First-principles data

With LDA+U, we obtain for copper gallium oxide (CuGaO<sub>2</sub>) [No. 156] a magnetization M of 0.03 μ_B/atom. With MACE-MPA-0 (machine-learned potential), we obtain for CoCuPt [No. 194] a bulk modulus B of 178 GPa.